Calculated properties

With DFT (PBE), we obtain for tetragonal Pb2CuMgO4 (P4/mmm, no. 123) a density of 7.017 g/cm³, a mean distance to the nearest neighbour of 2.068 Å, a lattice constant a of 3.861 Å, a lattice constant c of 8.989 Å and a mean distance from the Mg site to its 2 nearest neighbours of 1.842 Å.
Calculations on orthorhombic HfZrTi2S8 (Pmm2, no. 25) with DFT (PBEsol) yield a density of 3.879 g/cm³, a mean distance to the nearest neighbour of 2.396 Å, a lattice constant a of 3.502 Å, a lattice constant b of 4.907 Å, a lattice constant c of 15.49 Å and a mean distance from the S site to its 2 nearest neighbours of 2.424 Å.
With DFT (PBEsol), we obtain for monoclinic InScN2 (C2/m, no. 12) a density of 6.558 g/cm³, a mean distance to the nearest neighbour of 2.252 Å, a lattice constant a of 10.70 Å, a lattice constant b of 3.234 Å, a lattice constant c of 5.569 Å and a β of the conventional cell of 99.22 °.
Calculations on trigonal NbSn3S7Se (P3m1, no. 156) with PBE+D3(BJ) yield a density of 4.919 g/cm³, a mean distance to the nearest neighbour of 2.590 Å, a lattice constant a of 3.530 Å, a lattice constant c of 23.54 Å and a mean distance from the Sn site to its 6 nearest neighbours of 2.622 Å.
With DFT (PBE), we obtain for monoclinic Sc2YAl3N6 (C2/m, no. 12) a density of 4.320 g/cm³, a mean distance to the nearest neighbour of 2.070 Å, a lattice constant a of 9.985 Å, a lattice constant b of 4.451 Å, a lattice constant c of 6.298 Å and a β of the conventional cell of 109.2 °.
With PBE+D3(BJ), we obtain for ScSbSTe2 (R3m) a density of 5.531 g/cm³, a mean distance to the nearest neighbour of 2.793 Å, a lattice constant a of 4.039 Å, a lattice constant c of 28.95 Å and a mean distance from the Sc site to its 6 nearest neighbours of 2.902 Å.
With rVV10, we obtain for monoclinic SbBN2 (Cm, no. 8) a density of 5.059 g/cm³, a mean distance to the nearest neighbour of 1.733 Å, a lattice constant a of 31.61 Å, a lattice constant b of 2.881 Å, a lattice constant c of 4.650 Å and a β of the conventional cell of 95.20 °.
Calculations on In2Cu (Fm-3m) with DFT (PBEsol) yield a density of 7.929 g/cm³, a mean distance to the nearest neighbour of 2.712 Å, a lattice constant a of 6.263 Å and a mean distance from the In site to its 4 nearest neighbours of 2.712 Å.
With DFT (PBEsol), we obtain for La3Ti2ScO9 (P4/mmm) a density of 6.320 g/cm³, a mean distance to the nearest neighbour of 2.123 Å, a lattice constant a of 3.943 Å, a lattice constant c of 11.85 Å and a mean distance from the Sc site to its 6 nearest neighbours of 1.995 Å.
Calculations on hexagonal close-packed Ir with DFT (PBEsol) yield a density of 22.56 g/cm³, a mean distance to the nearest neighbour of 2.708 Å, a lattice constant a of 2.721 Å, a lattice constant c of 4.412 Å and a mean distance from the Ir site to its 12 nearest neighbours of 2.715 Å. When Ir (fcc, Fm-3m) is measured, the density is 22.42 g/cm³ (290 K).
With rev-vdW-DF2, we obtain for trigonal AlGaN2 (P3m1, no. 156) a density of 4.908 g/cm³, a mean distance to the nearest neighbour of 1.912 Å, a lattice constant a of 3.090 Å, a lattice constant c of 15.31 Å and a mean distance from the Ga site to its first shell of neighbours of 1.940 Å.
With DFT (PBE), we obtain for Hf3Zr2N5 (R-3m) a density of 11.04 g/cm³, a mean distance to the nearest neighbour of 2.266 Å, a lattice constant a of 3.224 Å, a lattice constant c of 39.49 Å and a mean distance from the Zr site to its 6 nearest neighbours of 2.302 Å.
Calculations on Cu3HgC (Pm-3m) (-2.4% biaxial strain in the (001) plane) with DFT (PBE) yield a density of 10.69 g/cm³, a mean distance to the nearest neighbour of 2.136 Å, a shortest distance from Cu to its first shell of neighbours of 1.956 Å, a longest distance from Cu to its first shell of neighbours of 2.046 Å and a strain normal to the (001) plane of 2.071 %.
Calculations on ZnSnN2 (Pmn21) with r2SCAN meta-GGA yield a density of 6.453 g/cm³ and a mean distance to the nearest neighbour of 2.035 Å.
With DFT (PBE), we obtain for trigonal Ba3ZrHf2O9 (P-3m1, no. 164) a density of 7.432 g/cm³, a mean distance to the nearest neighbour of 2.279 Å, a lattice constant a of 5.958 Å, a lattice constant c of 7.297 Å and a mean distance from the Hf site to its 6 nearest neighbours of 2.103 Å.
With DFT-LDA, we obtain for rock-salt ScSb (Fm-3m, no. 225) (-2% uniaxial strain along [001]) a density of 5.907 g/cm³, a mean distance to the nearest neighbour of 2.819 Å, a shortest distance from Sb to its first shell of neighbours of 2.819 Å, a longest distance from Sb to its first shell of neighbours of 2.883 Å and a mean transverse strain of 0.233 %.
Calculations on In3P2As (Cm) (Cm order with 44% unlike pairs) with r2SCAN meta-GGA yield a density of 5.003 g/cm³, a mean distance to the nearest neighbour of 2.571 Å, a lattice constant a of 15.65 Å, a lattice constant b of 4.216 Å, a lattice constant c of 10.06 Å and a β of the conventional cell of 105.7 °.
Calculations on matlockite-type BaHBr with DFT (PBE) yield a density of 4.682 g/cm³, a mean distance to the nearest neighbour of 2.933 Å, a lattice constant a of 4.559 Å, a lattice constant c of 7.449 Å and a mean distance from the H site to its 4 nearest neighbours of 2.694 Å. When it is measured, the density is 4.69 g/cm³ (PbFCl type) and a = 4.564, c = 7.428 Å (PbFCl type).
With rVV10, we obtain for cubic WTe2 (Pa-3, no. 205) a density of 9.398 g/cm³, a mean distance to the nearest neighbour of 2.783 Å, a lattice constant a of 6.770 Å and a shortest distance from W to another atom of 2.783 Å. As measured, WTe2 (orthorhombic, Pmn21) has a density of 9.49 g/cm³.
With DFT (PBE), we obtain for VCo2Ge (Fm-3m) a density of 8.350 g/cm³, a mean distance to the nearest neighbour of 2.498 Å, a lattice constant a of 5.770 Å and a mean distance from the V site to its 8 nearest neighbours of 2.498 Å.
With rev-vdW-DF2, we obtain for orthorhombic Pb2SSe (Pmn21, no. 31) a density of 7.805 g/cm³, a mean distance to the nearest neighbour of 2.987 Å, a lattice constant a of 4.288 Å, a lattice constant b of 12.15 Å, a lattice constant c of 4.290 Å and a mean distance from the Pb site to its 3 nearest neighbours of 3.006 Å.
Calculations on rhombohedral InBiSeTe2 (R3m, no. 160) with rVV10 yield a density of 6.723 g/cm³, a mean distance to the nearest neighbour of 3.022 Å, a lattice constant a of 4.336 Å, a lattice constant c of 29.94 Å and a mean distance from the Bi site to its 6 nearest neighbours of 3.128 Å.
With r2SCAN meta-GGA, we obtain for trigonal InGa2BAs4 (P3m1, no. 156) a density of 5.366 g/cm³, a mean distance to the nearest neighbour of 2.343 Å, a lattice constant a of 3.920 Å, a lattice constant c of 13.13 Å and a mean distance from the As site to its first shell of neighbours of 2.400 Å.
Calculations on trigonal In5AlP6 (P3m1, no. 156) with DFT (PBE) yield a density of 4.281 g/cm³, a mean distance to the nearest neighbour of 2.524 Å, a lattice constant a of 4.150 Å, a lattice constant c of 20.47 Å and a mean distance from the P site to its first shell of neighbours of 2.546 Å.